* LaCrSbO$_{6}$ [Cc, no. 9]: r2SCAN+U electron density of states mass 12 m_e, effective density of conduction states at 300 K 1.1e+21 per cm³, distance to the next conduction band of its spin 0.00 eV, hole mass 8.3 m_e, hole density of states mass 6.3 m_e, effective density of valence states at 300 K 4e+20 per cm³